r2SCAN run on NiCuF6 (nickel copper fluoride) (R-3, No. 148), (11-20) face, 7.3 Å film (remark: doubtful) finished: largest spin moment on one atom = 2.027 μB
r2SCAN run on PdAuAgCu intermetallic (P4mm, No. 99), (1 1 0) face, 8.1 Å film finished: surface energy = 1.33 J/m²